Crystal & Space group & System & Theory & Remark & Result \\
\hline
AuO$_{2}$F$_{6}$ & P$\bar{1}$ & external pressure of 4 GPa & HSE06+D3(BJ) & - & min. optical phonon freq. at Γ (imag. as negative) 112.8 cm^-1 \\
PtAu$_{5}$ & P4/mmm & - & HSE06 & - & min. optical phonon freq. at Γ (imag. as negative) 39.30 cm^-1 \\
Ta2NbWRu2 & Cmmm & - & MACE-MPA-0 (machine-learned potential) & - & min. optical phonon freq. at Γ (imag. as negative) 92.48 cm^-1 \\
ZnCuAgSc & F$\bar{4}$3m & - & HSE06 & - & min. optical phonon freq. at Γ (imag. as negative) 95.42 cm^-1 \\
ordered Mg$_{0.25}$Hg$_{0.25}$Zn$_{0.5}$S & R3m & - & HSE06 & - & min. optical phonon freq. at Γ (imag. as negative) 34.31 cm^-1 \\
ZrCu2Ge & Fm-3m & - & r²SCAN & - & min. optical phonon freq. at Γ (imag. as negative) 129.2 cm^-1 \\
WO$_{3}$ & Pm$\bar{3}$m & under biaxial strain of +3.6% in the (111) plane & HSE06 & doubtful & min. optical phonon freq. at Γ (imag. as negative) -415.8 cm^-1 \\
ordered Cu$_{2}$ZnSnSe$_{3.5}$S$_{0.5}$ & P1 & external pressure of 3 GPa & r²SCAN & - & min. optical phonon freq. at Γ (imag. as negative) 37.99 cm^-1 \\
ordered Mg$_{0.75}$Hg$_{0.25}$S & Cmmm & - & r²SCAN & doubtful: two programs disagree under PBEsol & min. optical phonon freq. at Γ (imag. as negative) 64.47 cm^-1 \\
RuBaP & P4/nmm & - & HSE06 & - & min. optical phonon freq. at Γ (imag. as negative) 59.88 cm^-1 \\
Cu$_{2}$MgCa$_{3}$ & P4/mmm & under biaxial strain of -1% in the (100) plane & PET-OMat-S (machine-learned potential) & - & min. optical phonon freq. at Γ (imag. as negative) 67.87 cm^-1 \\
RhBaAsO$_{6}$ & P312 & - & optPBE-vdW & - & min. optical phonon freq. at Γ (imag. as negative) 90.67 cm^-1 \\
WAlGaO$_{6}$ & P$\bar{3}$1c & - & r²SCAN & - & min. optical phonon freq. at Γ (imag. as negative) 113.7 cm^-1; ε$_{∞}$ (isotropic average) 4.814; orientationally averaged refractive index in the long-wavelength limit 2.194; Δn (n$_{e}$ − n$_{o}$) -0.137 \\
SrAcAlO4 & I4mm & - & PBEsol & - & min. optical phonon freq. at Γ (imag. as negative) 110.8 cm^-1; ε$_{∞}$ (isotropic average) 4.221; orientationally averaged refractive index in the long-wavelength limit 2.054; Δn (n$_{e}$ − n$_{o}$) 0.002 \\
MnIr2 & Cmmm & - & r²SCAN & - & min. optical phonon freq. at Γ (imag. as negative) 97.74 cm^-1 \\
ordered GaP$_{0.8}$As$_{0.2}$ & R3m & - & r²SCAN & - & min. optical phonon freq. at Γ (imag. as negative) 54.58 cm^-1 \\
TaRuCu2 & I4/mmm & - & PBEsol & - & min. optical phonon freq. at Γ (imag. as negative) 141.6 cm^-1; ρ$_{ab}$ (phonon-limited, 300 K) 14.69 μΩ-cm; c-axis ρ$_{e}$-ph at room temperature 24.37 μΩ-cm; electron-phonon coupling constant λ 0.335; electronic mean free path ℓ at room temperature 9.595 nm \\
Hf$_{2}$GeTiO$_{8}$ & Cmm2 & constrained to the Hf$_{2}$ZrTiO$_{8}$ lattice & PBEsol & doubtful: two programs disagree under PBEsol & min. optical phonon freq. at Γ (imag. as negative) -48.67 cm^-1 \\
BeMg$_{3}$N$_{2}$O & P4/mmm & - & r²SCAN & - & min. optical phonon freq. at Γ (imag. as negative) 187.3 cm^-1; orientation-averaged phonon thermal conductivity at room temperature 19.19 W m-1 K-1; phonon thermal conductivity κ$_{ph}$ in the plane normal to c at room temperature 22.57 W m-1 K-1; κ$_{L}$ along the c axis at room temperature 12.44 W m-1 K-1; κ$_{l}$,avg (300 K, no isotope scattering) 20.05 W m-1 K-1 \\
Nb2V2GeSi & P4mm & - & HSE06 & - & min. optical phonon freq. at Γ (imag. as negative) 127.5 cm^-1 \\
ordered RbMg$_{0.5}$Cd$_{0.5}$F$_{3}$ & Fm$\bar{3}$m & - & PET-MAD-S 1.6 (machine-learned potential) & - & min. optical phonon freq. at Γ (imag. as negative) 76.10 cm^-1; orientation-averaged phonon thermal conductivity at room temperature 2.315 W m-1 K-1; κ$_{l}$,avg (300 K, no isotope scattering) 2.327 W m-1 K-1 \\
ordered Hf$_{0.25}$Zr$_{0.25}$Ti$_{0.5}$NiGe & Pm & - & r²SCAN & - & min. optical phonon freq. at Γ (imag. as negative) 112.9 cm^-1 \\
ordered MoAs$_{0.5}$P$_{0.5}$ & Imm2 & - & SevenNet-0 (machine-learned potential) & - & min. optical phonon freq. at Γ (imag. as negative) 87.35 cm^-1 \\
γ-MoC & P-6m2 & +2% biaxial strain in the (0001) plane & r²SCAN & - & min. optical phonon freq. at Γ (imag. as negative) 497.1 cm^-1 \\
In$_{2}$AgAuO$_{4}$ & P$\bar{6}$m2 & external pressure of 4 GPa & PET-OMat-S (machine-learned potential) & - & min. optical phonon freq. at Γ (imag. as negative) 21.34 cm^-1 \\
Cu3Au-type Ni$_{3}$Mn & - & - & HISS & doubtful: the run may have ended in a false, metastable or unconverged electronic or spin state & min. optical phonon freq. at Γ (imag. as negative) 210.5 cm^-1 \\
Ga$_{2}$GeSe & I$\bar{4}$2d & - & PET-MAD-S 1.6 (machine-learned potential) & - & min. optical phonon freq. at Γ (imag. as negative) 65.83 cm^-1; orientation-averaged phonon thermal conductivity at room temperature 8.777 W m-1 K-1; phonon thermal conductivity κ$_{ph}$ in the plane normal to c at room temperature 8.802 W m-1 K-1; κ$_{L}$ along the c axis at room temperature 8.728 W m-1 K-1; κ$_{l}$,avg (300 K, no isotope scattering) 8.965 W m-1 K-1 \\
PtSeSO$_{8}$ & Cm & under biaxial strain of +0.8% in the (010) plane & rVV10 & - & min. optical phonon freq. at Γ (imag. as negative) 78.41 cm^-1 \\
LaPdGe2Si & I4mm & -1% biaxial strain in the (100) plane & PBEsol & - & min. optical phonon freq. at Γ (imag. as negative) 96.94 cm^-1 \\
RuNa$_{2}$O$_{2}$Cl$_{4}$ & I4/mmm & - & r²SCAN & doubtful: two programs disagree under PBEsol & min. optical phonon freq. at Γ (imag. as negative) -112.7 cm^-1 \\
ordered Rb$_{0.5}$K$_{0.5}$AuSe$_{0.5}$S$_{0.5}$ & Amm2 & +1% (001) biaxial strain, out-of-plane dimension fixed & r²SCAN & - & min. optical phonon freq. at Γ (imag. as negative) 25.48 cm^-1; ε$_{∞}$ (isotropic average) 4.275; orientationally averaged refractive index in the long-wavelength limit 2.068 \\
Sc2In3Ga3N8 & P3m1 & - & r²SCAN & - & min. optical phonon freq. at Γ (imag. as negative) 42.67 cm^-1 \\